First-principles data

At the r2SCAN meta-GGA level, TiRuO$_{4}$ (space group I4$_{1}$md) shows a current spin polarization along the optimal direction of 16 %, a largest altermagnetic splitting between spin-up and spin-down bands of 0.66 eV, an average AM spin splitting of 0.215 eV and an altermagnetic (AM) stabilisation energy ΔE = min(E$_{non}$-AM) − min(E$_{AM}$) of 63.0 meV per magnetic atom.